rhombohedral B₁₃C₂(101̄1), top layer B, then C and, on the other side, top layer C, then 2 B / DFT (r2SCAN) / surface energy averaged over both terminations: 3.21 J m⁻² / directionally averaged mean tensile surface stress f: -1.5 N/m
orthorhombic La₄AlSi₃(001) in Pmm2, No. 25, top layer La, then Si, Si, La and La and, on the other side, top layer La, then Al / DFT (r2SCAN) / surface energy averaged over both terminations: 0.66 J m⁻² / directionally averaged mean tensile surface stress f: 1.2 N/m
B2 YMg(100) in Pm3̄m, No. 221, top layer Mg, then Y and, on the other side, top layer Y, then Mg / DFT (r2SCAN) / surface energy averaged over both terminations: 1.03 J m⁻² / directionally averaged mean tensile surface stress f: 1.4 N/m
Y4PtGa3 in Imm2, (011) surface, ending in Y over Pt and, on the other side, ending in Y over Ga and Y / DFT (r2SCAN) / surface energy averaged over both terminations: 1.46 J m⁻² / directionally averaged mean tensile surface stress f: 0.3 N/m
monoclinic Na₂ZnGe₂S₆(001) in Cc, No. 9, top layer half a plane of Ge, then Na and, on the other side, top layer half a plane of Ge, then S / DFT (r2SCAN) / surface energy averaged over both terminations: 0.54 J m⁻² / directionally averaged mean tensile surface stress f: 0.2 N/m
orthorhombic Ca₂InN(010) in Cmcm, No. 63, top layer In, then In and, on the other side, top layer Ca, then N / DFT (r2SCAN) / surface energy averaged over both terminations: 0.95 J m⁻² / directionally averaged mean tensile surface stress f: 0.1 N/m
tetragonal Y₂MgGe₂(001) in P4/mbm, No. 127, top layer 2 Y, then MgGe₂ and, on the other side, top layer MgGe₂, then 2 Y / DFT (r2SCAN) / surface energy averaged over both terminations: 1.73 J m⁻² / directionally averaged mean tensile surface stress f: 0.3 N/m
spinel Dy₂CdS₄(100), top layer half a plane of Cd, then Dy₂S₄ / r²SCAN+rVV10 / surface energy averaged over both terminations: 0.77 J m⁻² / E − E_VBM of occupied surface states: 0.15 eV / directionally averaged mean tensile surface stress f: 0.6 N/m
YZr4O9 in P1, (10-1) surface, ending in half a plane of O over 2 O and Zr and, on the other side, ending in half a plane of O over 4 O / DFT (r2SCAN) / surface energy averaged over both terminations: 0.86 J m⁻² / directionally averaged mean tensile surface stress f: 1.9 N/m
cubic Cr₃IrN(111) in Pm3̄m, No. 221, top layer Cr₃Ir, then N and, on the other side, top layer N, then Cr₃Ir / DFT (r2SCAN) / surface energy averaged over both terminations: 2.42 J m⁻² / directionally averaged mean tensile surface stress f: 0.5 N/m
hexagonal Y₃Mg₃IrPdCu(112̄0) in P6̄, No. 174, top layer Mg, then Y and, on the other side, top layer 2 Mg, then IrPdCu / DFT (r2SCAN) / surface energy averaged over both terminations: 1.14 J m⁻² / directionally averaged mean tensile surface stress f: 1.3 N/m
cubic LaV₂Al₂₀(100) in Fd3̄m, No. 227, top layer half a plane of Al, then Al and, on the other side, top layer half a plane of Al, then 2 Al / DFT (r2SCAN) / surface energy averaged over both terminations: 1.25 J m⁻² / directionally averaged mean tensile surface stress f: 1.1 N/m